Calculated properties

Calculations on a vanadium antisite on the zinc site in BaZn₃V₂O₈(OH)₂ (space group R3̄m) (at the chemical potential limit most favorable to the defect) with r2SCAN with HSE06 band edges (remark: By its imaginary polar vibration the perfect crystal would distort at 0 K, and these numbers are for the undistorted form) yield a midgap formation energy of 0.16 eV.
With r2SCAN+rVV10 with HSE06 band edges, we obtain for an aluminum dopant on an antimony site (Al_Sb) in SbPS₄ (space group P1̄) (2i site at (0.41, 0.48, 0.84), under the growth conditions most favorable for the defect) (remark: further charges may be stable) a midgap formation energy of 0.41 eV.
With r2SCAN with HSE06 band edges, we obtain for Co on Pd's site in PdSO4 (space group C2/c) (in the growth that favours it most) (remark: further charges may be stable) a midgap formation energy of 0.53 eV.
Calculations on Cl on O's site in CaAlSiO4F (space group C2/c) (site 8f at 0.2 0.43 0.91, in the growth that favours it most) with r2SCAN with HSE06 band edges yield a midgap formation energy of 2.17 eV.
Calculations on a native oxygen interstitial (Oᵢ) in Bi₁₂SnO₂₀ (space group I23) (at the chemical potential limit most favorable to the defect) with r2SCAN with HSE06 band edges (remark: further charges may be stable) yield a midgap formation energy of 1.73 eV.
With r2SCAN with HSE06 band edges, we obtain for interstitial H in chalcopyrite ZnGeP2 (space group I-42d) (in the growth that favours it most) a midgap formation energy of 1.84 eV.
Calculations on S vacancy in Ag2InBS4 (space group I-4) (in the growth that favours it most) with r2SCAN with HSE06 band edges yield a midgap formation energy of 1.15 eV.
Calculations on a nitrogen-site vacancy (V_N) in Ca(SCN)₂ (space group C2/c) (chemical potential limit: equilibrium with host decomposition phases) with r2SCAN with HSE06 band edges yield a midgap formation energy of 3.47 eV.
Calculations on a silicon antisite on the magnesium site (Si_Mg) in diopside (CaMgSi₂O₆) (space group C2/c) (at the chemical potential limit most favorable to the defect) with r2SCAN with HSE06 band edges (remark: further charges may be stable) yield a midgap formation energy of 0.95 eV.
With r2SCAN+rVV10 with HSE06 band edges, we obtain for a selenium antisite on the sulfur site (Se_S) in 1T-SnSeS (at the chemical potential limit most favorable to the defect) a midgap formation energy of 0.01 eV.
With r2SCAN with HSE06 band edges, we obtain for a potassium-site vacancy (V_K) in KBePO₄ (space group Pna2₁) (at the chemical potential limit most favorable to the defect) (remark: further charges may be stable) a midgap formation energy of -0.68 eV.
With r2SCAN+rVV10 with HSE06 band edges, we obtain for a fluorine dopant on a tellurium site (F_Te) in AgZn₂InTe₄ (space group I4̄2m) (at the chemical potential limit most favorable to the defect) a midgap formation energy of 1.73 eV.